Computed values

Crystal & Space group & System & Functional & Result \\
\hline
GaCu$_2$Sc & P4/mmm & - & DFT-r2SCAN & net magnetic moment 0.00 μB per atom \\
Sn$_3$CuHf$_5$ & P6$_3$/mcm & (11$\bar{2}$0)-oriented surface & DFT-r2SCAN & surface energy 1.70 J/m² \\
SrRb$_2$F$_4$ & Pbam & - & r²SCAN+rVV10 & density 3.86 g/cm³; energy above competing phases 42 meV/atom; cohesive energy 4.48 eV/atom \\
Pd$_2$LaBaB$_2$N$_2$ & P4/nmm & - & DFT-r2SCAN & volume 15.5 Å³ per atom \\
RhY$_{14}$Na$_2$O$_{14}$I$_{14}$Br$_5$ & P$\bar{1}$ & - & DFT-r2SCAN & volume 26.0 Å³ per atom \\
CoPd & Cmcm & - & DFT-r2SCAN & density 10.46 g/cm³; energy above competing phases 50 meV/atom; cohesive energy 4.38 eV/atom; states at Fermi level 0.59 per eV per atom \\
Ti$_2$SrO$_5$ & Pbam & (130)-oriented surface & DFT-r2SCAN & surface energy 1.03 J/m² \\
Ac3Cu4Si4 & P-4m2 & - & DFT-r2SCAN & volume 20.9 Å³ per atom \\